{"compound": "Y3Cu4Ge2", "space_group": "P-62m", "method": "DFT (r2SCAN)", "density of electronic states at ε_F [per eV per atom]": 0.47}
{"compound": "ZnNiAs2O7", "space_group": "P2_1/c", "method": "hybrid DFT (HSE06)", "calculated band gap [eV]": 4.16}